{"compound": "CaZn(CO3)2", "space_group": "R-3", "method": "r2SCAN meta-GGA", "shear modulus [GPa]": 42, "Young's modulus [GPa]": 111}
{"compound": "Fe2Si3Zr3", "space_group": "Cmcm", "method": "r2SCAN meta-GGA", "shear modulus [GPa]": 94, "Young's modulus [GPa]": 233}
{"compound": "BiInTe", "space_group": "P-3m1", "method": "r2SCAN+rVV10", "shear modulus [GPa]": 13, "Young's modulus [GPa]": 33}
{"compound": "InSbSn3", "space_group": "P2_1/m", "method": "r2SCAN+rVV10", "shear modulus [GPa]": 10, "Young's modulus [GPa]": 29}
{"compound": "scheelite thorium orthogermanate", "method": "r2SCAN meta-GGA", "shear modulus [GPa]": 71, "Young's modulus [GPa]": 189}
{"compound": "CoGeLiTi", "space_group": "F-43m", "method": "DFT (PBEsol)", "shear modulus [GPa]": 98, "Young's modulus [GPa]": 243}
{"compound": "Br6HfMn", "space_group": "R3", "method": "r2SCAN+rVV10", "shear modulus [GPa]": 10, "Young's modulus [GPa]": 24}
{"compound": "Cu5Rh3", "space_group": "R-3m", "method": "r2SCAN meta-GGA", "shear modulus [GPa]": 72, "Young's modulus [GPa]": 192}